Computed values

MgZrN2 (Pnma), (001) surface, 11.1 Å film by TM => ionization potential (IP) 3.62 eV
Sn2Te3 (Pnma, no. 62), atomically thin sheet, 2-layer slab by rev-vdW-DF2 => calculated bandgap energy 0.00 eV
BaGe6Ir4 (I-42m, no. 121), neutral vacancy on the Ge sublattice (site 2 of 2), 33-atom supercell, elemental reference states by DFT-PBEsol (remark: doubtful) => defect formation energy 1.26 eV
Al3Ga2N5 (C2/m, no. 12), (100) surface, slab thickness = 9.8 Å by r2SCAN+D3(BJ)-ATM => ionization potential (IP) 4.80 eV